Q: What does DD-RSH-CAM+SOC give for Pb2Zn2SeSTe2 [Pm] (on the lattice of Pb2Sn2SeSTe2) (remark: doubtful: a control may not isolate what it is meant to, or may not be quite as described)?
A: The computed band gap is 0.88 eV.

Q: What does r²SCAN give for monoclinic Bi₃Tl₃Se₂STe₃ [No. 8]?
A: The computed band gap is 0.66 eV.

Task: estimate the TM result for tetragonal Co₂HfSi₂ [No. 139].
Answer: computed band gap 0.00 eV

Q: What does HSE06 give for CaAu2Si2 [Fmmm]?
A: The computed band gap is 0.00 eV.

Q: What does r2SCAN+D3(BJ) give for cubic MgS₂ [No. 205] ((001) plane strained biaxially by -1%)?
A: The computed band gap is 2.82 eV.

Task: estimate the DD-r2SCANH result for triclinic H₃BOF₄ [No. 2] (at 3 GPa).
Answer: computed band gap 14.87 eV

Task: estimate the CAM-B3LYP result for PbSnSSe [R3m] (remark: doubtful: it relaxed to a cell whose proportions differ from the given one's by over 8%).
Answer: computed band gap 3.14 eV

Task: estimate the r2SCAN+SOC result for In2Ga3P3As2 [R3m].
Answer: computed band gap 0.48 eV

Task: estimate the r²SCAN result for tetragonal Sc₂PdZn [No. 123].
Answer: computed band gap 0.00 eV

In the lab, unstrained ZnS (4H, P63mc) shows a band gap of 3.85 eV.
Task: estimate the MN15 result for 4H-ZnS [P63mc] (+3.6% biaxial strain in the (0001) plane, other dimensions held).
Answer: computed band gap 4.52 eV

Q: What does TPSSh give for trigonal YIn₂GaN₄ [No. 156] (lattice parameters set to ScIn₂GaN₄ values)?
A: The computed band gap is 1.40 eV.

Q: What does HSE06 give for monoclinic SrCu₂SiSe₂Te₂ [No. 5] (lattice parameters set to BaCu₂SiSe₂Te₂ values)?
A: The computed band gap is 1.92 eV.